Computed values

When CFO(a) → CF(a) + O(a) on the Cu(111) facet is calculated with optB88-vdW//rev-vdW-DF2 (remark: not checked against measurements), the reaction energy for separately adsorbed reactants and products is 1.34 eV.